Relaxed structures from a DFT study of the reaction H* + H* → H2(g) (recombinative desorption) at two bonded surface atoms (Ga-H and As-H) on otherwise clean GaAs(110), strained by −3.0% in its plane

They can include metastable forms and reference structures, such as a clean host or a free molecule. Learned potentials proposed many of the starting structures, and made any amorphous part.

A slab (As30Ga30H14), relaxed in r2SCAN+rVV10 with the first 24 atoms held:
74
Lattice="11.6212 0 0 0 10.9565 0 0 0 25" pbc="T T F"
H 0 0.875 6
H 3.874 0.875 6
H 7.747 0.875 6
H 1.937 3.256 6.033
H 5.811 3.256 6.033
H 9.684 3.256 6.033
H 0 6.354 6
H 3.874 6.354 6
H 7.747 6.354 6
H 1.937 8.734 6.033
H 5.811 8.734 6.033
H 9.684 8.734 6.033
Ga 0 0 7.303
Ga 3.874 0 7.303
Ga 7.747 0 7.303
As 1.937 4.109 7.303
As 5.811 4.109 7.303
As 9.684 4.109 7.303
Ga 0 5.478 7.303
Ga 3.874 5.478 7.303
Ga 7.747 5.478 7.303
As 1.937 9.587 7.303
As 5.811 9.587 7.303
As 9.684 9.587 7.303
As 0.002 1.261 9.344
As 3.875 1.261 9.343
As 7.744 1.274 9.333
Ga 1.939 2.675 9.278
Ga 5.806 2.687 9.297
Ga 9.686 2.678 9.293
As 7.746 6.742 9.342
As 0.001 6.755 9.332
Ga 1.947 8.161 9.297
Ga 5.808 8.158 9.293
Ga 9.678 8.161 9.294
As 3.877 6.737 9.353
As 1.943 4.003 11.32
Ga 11.612 5.407 11.326
Ga 0.002 10.869 11.346
Ga 3.88 10.869 11.344
Ga 7.742 10.9 11.337
As 5.808 3.981 11.367
As 9.681 3.982 11.366
Ga 3.889 5.422 11.382
Ga 7.743 5.407 11.352
As 1.941 9.446 11.38
As 5.821 9.454 11.364
As 9.671 9.467 11.36
Ga 1.957 2.656 13.346
As 11.612 6.785 13.334
As 3.902 1.261 13.37
As 7.726 1.292 13.359
As 11.62 1.267 13.371
As 3.884 6.69 13.433
As 7.734 6.735 13.393
Ga 9.678 2.693 13.465
Ga 5.798 2.755 13.502
Ga 1.985 8.161 13.495
Ga 5.782 8.17 13.469
Ga 9.655 8.19 13.464
Ga 7.71 4.98 15.044
Ga 11.454 5.078 14.981
Ga 0.008 10.464 14.997
Ga 3.881 10.466 15.013
Ga 7.743 10.49 14.982
As 1.995 4.111 15.32
Ga 4.08 5.466 15.546
As 5.788 3.771 15.714
As 9.657 3.758 15.715
As 1.938 9.267 15.71
As 5.824 9.267 15.69
As 9.678 9.278 15.682
H 1.793 3.084 16.41
H 3.899 6.428 16.747
